With HSE03, we obtain for WUB₄ (space group Cmmm) (remark: doubtful) a magnetic moment of 0.3 μB/atom. Calculations on a thin (101̄0)-oriented layer of Cu₅Au (about 12 Å thick ({11-20} on the underlying hexagonal axes), with Ni for the outermost Cu) with PBEsol yield a magnetic moment of 0.1 μB/atom. Calculations on the (11-20) surface of Cr2AlC (space group R-3m) (7.0 Å film) with PBEsol yield a magnetic moment of 0.7 μB/atom. Calculations on La₂GdO₃ (space group P3̄m1) with HSEsol yield a magnetic moment of 1.2 μB/atom. With r2SCAN, we obtain for a (100)-oriented surface of NiSeO₃ (space group Pnma) (5.8 Å film) (remark: not the ground state) a magnetic moment of 0.4 μB/atom. Calculations on RuNa₅O₄ (space group C2/m) with r2SCAN yield a magnetic moment of 0.3 μB/atom. Calculations on a (112̄0)-oriented surface of NiCo₅Rh (space group R3m) (6.3 Å film) with PBEsol yield a magnetic moment of 1.4 μB/atom. With LDA, we obtain for NiKCl₃ (space group C2/m) a magnetic moment of 0.4 μB/atom. With r2SCAN, we obtain for a (112̄0)-oriented surface of V₃PO₇ (space group R3m) (4.0 Å film) a magnetic moment of 0.5 μB/atom. Calculations on a thin (0001)-oriented layer of NiLi₂O₂ (about 10 Å thick) with r2SCAN yield a magnetic moment of 0.4 μB/atom. With MS-B86bl, we obtain for the (100) surface of PdNi4Cu4 (space group I4/mmm) (7.6 Å film) a magnetic moment of 0.3 μB/atom. Calculations on BaCuCrAs2 (space group I-4m2) with PBEsol yield a magnetic moment of 0.6 μB/atom. Calculations on a (112̄0)-oriented surface of TiCdInCl₆ (space group P312) (9.9 Å film) with PBEsol yield a magnetic moment of 0.1 μB/atom. With AM05, we obtain for a (100)-oriented surface of β-CrRbCl₃ (space group C2/m) (6.0 Å film) (remark: not the ground state) a magnetic moment of 0.8 μB/atom. With PBEsol, we obtain for a (112̄0)-oriented surface of MnTlSbI₆ (space group P312) (7.5 Å film) a magnetic moment of 0.6 μB/atom. With PBEsol, we obtain for a (010)-oriented surface of Co₅Fe (space group Cmmm) (15.8 Å film) a magnetic moment of 1.8 μB/atom.